DFT results

r2SCAN gives monoclinic AlAu3Sc (space group C2/m) a colour CIELAB (L*) of 80, a colour CIELAB (a*) of 0.00, a colour CIELAB (b*) of 3 and a colour CIELAB (C*) of 3.